Na₂HgBr₄ in Cmmm; PBEsol; static dielectric constant κ: 7.6
BaNiO₃ in P6₃mc, (0001)-plane biaxial strain: +2%, cell clamped out of plane; PBEsol (remark: doubtful); static dielectric constant κ: 23.5
InAlO₃ in R3m; PBEsol; static dielectric constant κ: 10.2
NaLiCuPS₄ in I-4, (001) in-plane biaxial strain of -1.6%; r²SCAN; static dielectric constant κ: 7.8
LiAgIn₂S₄ in I-4; r2SCAN+D3(BJ)-ATM; static dielectric constant κ: 8.4
GaAl₄P₅ in I-4; PBEsol; static dielectric constant κ: 10.9
zinc-blende ZnTe, [001]–[110] shear strain: +2.25%; PBEsol (remark: doubtful); static dielectric constant κ: 11.5 [experimental value: unstrained ZnTe (cubic, F-43m): static permittivity = 10.4 (300 K)]
Ca2CdAsSb in Cmc21, on the lattice of Ca2MgAsSb; PBEsol (remark: doubtful); static dielectric constant κ: 18.9
K2Sn2Se5S in P1; r²SCAN; static dielectric constant κ: 11.3
ScNbO₄ in C2/c; PBEsol; static dielectric constant κ: 31.0
BaMgBiBr in R-3m; PBEsol (remark: doubtful); static dielectric constant κ: 13.6
Li₂RaSiS₄ in I-42m; r²SCAN; static dielectric constant κ: 8.6
Lu2Nb2S3O5 in P1; PBEsol; static dielectric constant κ: 30.6
RbAgZnS2 in C2/c; PBEsol (remark: doubtful); static dielectric constant κ: 13.5
Mg4SSe2Te in P-4m2, +0.8% uniaxial strain along [110]; PBEsol; static dielectric constant κ: 7.5
NaBi2TaO6 in R3; r²SCAN; static dielectric constant κ: 29.4
ZnAl₂SnO₆ in R3; r2SCAN+D3(BJ)-ATM; static dielectric constant κ: 12.1
PbTiF₆ in Fm-3m, uniaxial strain ∥ [001]: -3%; PBEsol; static dielectric constant κ: 14.6
Rb₂K₂BeAsP in R3m, uniaxial strain ∥ [11-20]: -3%; r2SCAN+D4; static dielectric constant κ: 7.6
Sr₂P₂O₇ in C2/m; r²SCAN; static dielectric constant κ: 7.8 [experimental value: Sr2P2O7 (α, Pnma): static permittivity = 7.1 (ceramic, microwave frequency)]
Ca₅B₃O₉F in Cm; r²SCAN; static dielectric constant κ: 10.5
Ca₃MgF₈ in Immm; r²SCAN; static dielectric constant κ: 6.4
Ga₂STe₂ in Cc; PBEsol (remark: doubtful); static dielectric constant κ: 13.1
Y2GeO5 in Cmc21, +2% biaxial strain in the (001) plane; r²SCAN; static dielectric constant κ: 14.5